According to RPA@r2SCAN, B2PN in R3m has a heat of formation of -0.33 eV/atom.

At the DFT (LDA) level, Be2Si in Fm-3m shows a mean atomic volume of 11.9 Å³/atom.

At the rVV10 level, PTe in I4/mmm shows a D(E) averaged from about 0.2 eV below to about 0.2 eV above E_F of 0.406 states/eV per atom and an average Fermi velocity of 9.986 10⁵ m/s.

According to DFT-PBEsol, ZrTaNbRu3 in P4mm has a D(E) averaged from about 0.2 eV below to about 0.2 eV above E_F of 0.904 states/eV per atom, a Voigt–Reuss–Hill shear modulus of 71.33 GPa, an aggregate Young's modulus Y (VRH) of 193.5 GPa, an elastic tensor component C11 of 362.9 GPa, an elastic tensor component C12 of 154.4 GPa and an elastic tensor component C13 of 177.8 GPa.

According to DFT-r2SCAN, D019 Ni3Sn (+0.8% biaxial strain in the (0001) plane) has a lowest zone-centre optic mode frequency (negative when imaginary) of 98.24 cm⁻¹.

According to DFT-r2SCAN, Cd3Zn4Te7 in R3m has a hole eff. mass (directional harmonic avg.) of 0.275 mₑ.

At the DFT-PBEsol level, Zr2PdNi3In2 in P-4m2 shows a bulk elastic modulus of 157 GPa.

According to PET-OMat-S (machine-learned potential), BaCaMgTe3 in Cmcm (+1.5% biaxial strain in the (100) plane) has a mean atomic volume of 36.2 Å³/atom.

At the EV93 level, BaMgPH in P6_3mc (-3% biaxial strain in the (0001) plane) shows an average electronic part of the relative permittivity of 6.143 and a mean long-wavelength refractive index of 2.478.

At the DFT-PBEsol level, ordered CsPbBr0.5Cl2.5 in Cm shows a static k value of 15.6.

According to DFT-r2SCAN, ordered Sr0.5Ca0.5YAu2Zn2 in C2/m (+2.4% biaxial strain in the (001) plane, other dimensions held) has a lowest zone-centre optic mode frequency (negative when imaginary) of 42.84 cm⁻¹.

According to DFT-PBEsol, Nb3Pd in Cmmm has an average Fermi velocity of 4.558 10⁵ m/s, a ħω_p (directional average) of 6.096 eV, a product of resistivity and electron mean free path, averaged over directions of 7.618 10⁻¹⁶ Ω m² and a structural energy difference relative to the Pm-3n form of -8.53 meV atom⁻¹.